Compound & Theory & Result \\
\hline
CH3CNHCH3 adsorbed on CoSi2(110) exposing both Co and Si atoms & rev-vdW-DF2 & shortest C-Si distance (adsorbate C, surface Si) 1.91 Å; shortest C-Co distance (adsorbate C, surface Co) 2.02 Å; shortest N-Co distance (adsorbate N, surface Co) 2.02 Å; C–C bond distance in the adsorbate 1.50 Å; d_max(C-N) within the adsorbate 1.47 Å \\
cyclo[CH2CH2CH2CHCHCH]* on Si-terminated hexagonal MoSi2(10-11) & rev-vdW-DF2 & shortest C-Si distance (adsorbate C, surface Si) 1.95 Å; longest intra-adsorbate C-C bond length 1.54 Å \\